First-principles data

compound  symmetry  system  method  remark  result
ScZr2Zn6  -  (10-10) thin film, thickness ≈ 13 Å, indexed as {11-20} in the underlying hexagonal cell  BEEF-vdW  -  workfunction 4.53 eV
Ti5P3  P63/mcm  -  vdW-DF-cx  -  density of states within about 0.4 eV of the Fermi energy 0.848 states/eV per atom
ordered Al0.5Ga0.5N(11-20)  P3m1  6.3 Å slab  r2SCAN  -  electron affinity (EA) 3.37 eV
Cs2TaBr6  Fm-3m  -  SOGGA  doubtful: it includes the strain energy of another functional's geometry  ΔEf -1.45 eV per atom
Nb2Rh(1 0 0)  I4/mcm  6.2 Å slab  r2SCAN  -  surface energy 2.52 J m-2
LaPt3Sb(1 0 0)  I4mm  6.2 Å slab  r²SCAN+D3(BJ)  -  density of states within about 0.2 eV of the Fermi energy 0.507 states/eV per atom
MgSnO2  Ama2  N substituting for O (next to 1 Mg and 3 Sn), 1 in 16  HSE06  -  calculated largest energy gap near the Fermi level 1.751 eV; calculated HOMO-LUMO gap 0.800 eV; total magnetization of the cell 1 μ_B; largest single-site spin moment (m_max) 0.278 μ_B
Ti3Al  P63/mmc  Rh substituting for Ti, 1 in 18  HSE06  -  calculated HOMO-LUMO gap 0.000 eV
A-type yttria  P-3m1  As-on-O substitution (As_{O}) (4-fold site), 3.7% As-doped  PBEsol  -  total magnetization of the cell 1 μ_B; largest single-site spin moment (m_max) 0.365 μ_B
InNiO3(0 0 1)  Pnma  10.2 Å slab  HSE06  doubtful: it includes the strain energy of another functional's geometry  surface energy 1.18 J m-2
NaLiZnSe2(1 1 0)  C2/m  15.2 Å slab  HSE06  -  VBM depth below vacuum 5.73 eV
CaLaCo4Ge4  P4/mmm  (101) surface, 14.8 Å film  LDA  -  density of states within about 0.2 eV of the Fermi energy 0.652 states/eV per atom
Hf5TiNbN7  R3m  Sn-on-Hf substitution (Sn_{Hf}) (site 4 of 5), 6.67% Sn-doped  r²SCAN+SOC  -  density of states within about 0.4 eV of the Fermi energy 0.314 states/eV per atom
ordered CdS0.4Te0.6(1 0 0)  Imm2  6.6 Å slab  PET-OMat-S+D3(BJ) (machine-learned potential)  -  surface energy 0.42 J m-2
Mg2ZrNi9  R-3m  Ta-on-Zr substitution (Ta_{Zr}), sublattice concentration 1/4  vdW-DF2  doubtful  total magnetization of the cell 0.055 μ_B; largest single-site spin moment (m_max) 0.002 μ_B
La6GaSb2(10-10)  P-62m  14.7 Å slab  HISS  -  calculated electronic band gap 0.00 eV
AgBr3(11-20)  R-3m  12.5 Å slab  HSEsol  -  electron affinity (EA) 5.54 eV
Zr2Co2Al(1 0 0)  P4/mbm  13.7 Å slab  r2SCAN  -  workfunction 3.51 eV
Ti2Ta  P6/mmm  (10-11) surface, 11.3 Å film  HSEsol  -  calculated electronic band gap 0.00 eV
RbKS(0 0 1)  Pnma  9.4 Å slab  N12-SX  -  electron affinity (EA) 0.90 eV
KGaH2(0 0 1)  Cmcm  18.0 Å slab  HSE06  doubtful: it includes the strain energy of another functional's geometry  surface energy 0.69 J m-2
Cs4Tl4Te4SeS  P-1  -  PET-OMAD-S (machine-learned potential)  -  ΔEf -0.64 eV per atom
La5Ag4Cu  P4/mmm  -  PET-MAD-S 1.6 (machine-learned potential)  -  VRH shear modulus G 8.55 GPa; Hill-averaged Young's modulus 24.34 GPa; elastic stiffness coefficient c11 58.56 GPa; elastic stiffness coefficient c12 52.70 GPa; elastic stiffness coefficient c13 49.63 GPa; elastic stiffness coefficient c33 58.98 GPa
Ce2SO3  Pn-3m  -  r2SCAN  -  direction-averaged hole mass mh (harmonic mean) 1.213 m_e
BaSr2TiAl2O9  P-3m1  -  r2SCAN  -  E_mix (ref. Sr3TiAl2O9 and Ba3TiAl2O9, both P-3m1) 8.247 meV/atom
HfPt4Se10  P-3m1  neutral Se vacancy (V_{Se}) (site 2 of 5), 45 atoms per supercell, pure elements as reference  HSE06+D3(BJ)  doubtful: it includes the strain energy of another functional's geometry  formation enthalpy 2.51 eV
Nb3Mo3CN5  P3m1  B substituting for C, 1 in 4  r²SCAN+D3(BJ)-ATM+SOC  doubtful: it includes the strain energy of another functional's geometry  substitutional energy 0.08 eV
MoCrC2  P-3m1  neutral C vacancy (V_{C}) (site 1 of 2), 32-site supercell  r²SCAN+rVV10  -  density of states within about 0.4 eV of the Fermi energy 0.505 states/eV per atom
calcium hydride iodide  P4/nmm  two-dimensional (2D) nanosheet, 2 ML  LDA  -  electron affinity (EA) 3.16 eV
Na2AgPbCl6  R3  neutral Cl vacancy (V_{Cl}) (site 2 of 2), 30-site supercell  HSE06  -  density of states within about 0.4 eV of the Fermi energy 0.194 states/eV per atom
HfZrPtSe6  Cm  two-dimensional (2D) nanosheet, 2 ML  r²SCAN+rVV10  -  calculated electronic band gap 0.92 eV
Mn2VPO7  Cm  Al substituting for Mn, 1 in 8  PBEsol  doubtful: the cell isn't fully relaxed  substitutional energy -2.81 eV